Simulation summary

HSE06 hybrid DFT predicts that Al on Ge's site next to Si on Ge's site in rutile GeO2 in P42/mnm (charge 0, spin 1/2, about Cs symmetry, nucleus: Ge with 6 O at 1.83 to 2.02 Å, 2.02 Å from the atom with the most spin) has an e²qQ/h of ⁷³Ge of 26.1 MHz, a quadrupole asymmetry parameter of 0.52, a N↑ − N↓ in the atom's Voronoi cell of -0.008 electrons, an integrated s spin density inside the atomic PAW sphere of -0.002 electrons, a site-projected net spin of p character (PAW sphere) of -0.006 electrons and a d contribution to the site's PAW-sphere spin magnetisation of -0.002 electrons.